compound & case & functional & remark & minimum energy thermochemically required for the reaction at 0 K [eV] \\
\hline
gas-phase dissociative ionization e⁻ + MoF5(SMe) → MoF4(SMe)⁺ + F + 2 e⁻ & - & ωB97M-V//ωB97X-D3(BJ) & not checked against measurements & 12.29 \\
gas-phase dissociative ionization e⁻ + CuCp(py) → Cu(py)⁺ + Cp + 2 e⁻ & py: pyridine & B2GP-PLYP-D3(BJ)//ωB97X-D3(BJ) & not checked against measurements & 8.82 \\
dissociative electron capture by gaseous BH(NH$_{2}$) to form the BH⁻ anion and neutral NH$_{2}$ & - & ωB97M-V//ωB97X-D3(BJ) & not checked against measurements & 4.87 \\
gas-phase ion-pair formation e⁻ + Ta(NtBu)(NEt2)2 → Ta(NEt2)2⁺ (rearranged) + NtBu⁻ + e⁻ & - & ωB97M-V//ωB97X-D3(BJ) & not checked against measurements; a ground state's spin is unsure; spin-contaminated & 11.09 \\
gas-phase dissociative electron attachment e⁻ + i-C4H10 → iBu + H⁻ & parent molecule: isobutane & ωB97M-V//ωB97X-D3(BJ) & not checked against measurements & 3.55 \\
gas-phase dissociative ionization e⁻ + CoCp(CO)2 → CoCp(CO)⁺ + CO + 2 e⁻ & - & B2GP-PLYP-D3(BJ)//ωB97X-D3(BJ) & not checked against measurements; the double hybrid and the other functionals disagree; a ground state's spin is unsure & 10.32 \\
the gas-phase dissociative electron attachment e⁻ + Pd(PF3)3 → Pd(PF3)2⁻ + PF3 & - & PBE0-D3(BJ)//ωB97X-D3(BJ) & not checked against measurements & 0.23 \\
gas-phase ion-pair dissociation e⁻ + MoH(CO)2 → Mo(CO)2⁺ + H⁻ + e⁻ & - & B2GP-PLYP-D3(BJ)//ωB97X-D3(BJ) & not checked against measurements & 9.34 \\
electron-impact ion-pair formation from gas-phase CHClBrI giving CHClBr⁺ and I⁻ & - & PBE0-D3(BJ)//ωB97X-D3(BJ) & not checked against measurements & 7.09 \\
the gas-phase dissociative electron attachment e⁻ + Ni(OAc)2 → Ni(OAc) + OAc⁻ & - & B2GP-PLYP-D3(BJ)//ωB97X-D3(BJ) & not checked against measurements; a ground state's spin is unsure & 0.59 \\
dissociative attachment process e + ZrF(OH) → F⁻ + Zr(OH) in the gas phase & - & B2GP-PLYP-D3(BJ)//ωB97X-D3(BJ) & not checked against measurements; a ground state's spin is unsure; spin-contaminated & 3.33 \\
gas-phase electron-impact dissociative ionization e + IrOBr → IrBr⁺ + O + 2e & - & r2SCAN-D4//ωB97X-D3(BJ) & not checked against measurements & 14.25 \\
the gas-phase dissociative electron attachment e⁻ + Co(CO)2(NO)(N2) → Co(CO)2(N2)⁻ + NO & - & B2GP-PLYP-D3(BJ)//ωB97X-D3(BJ) & not checked against measurements; the double hybrid and the other functionals disagree & -3.06 \\
the gas-phase dissociative electron attachment e⁻ + TiCl3(O2CH) → TiCl2(O2CH) + Cl⁻ & - & PBE0-D3(BJ)//ωB97X-D3(BJ) & not checked against measurements & -0.32 \\
gas-phase reaction e + B(GeH$_{3}$)Cl$_{2}$ → GeH$_{3}$⁺ + BCl$_{2}$ + 2e & - & r2SCAN-D4//ωB97X-D3(BJ) & not checked against measurements & 11.36 \\
gas-phase dissociative ionization e⁻ + Mo(NMe2)2 → Mo(NMe2)⁺ + NMe2 + 2 e⁻ & - & B2GP-PLYP-D3(BJ)//ωB97X-D3(BJ) & not checked against measurements & 9.46 \\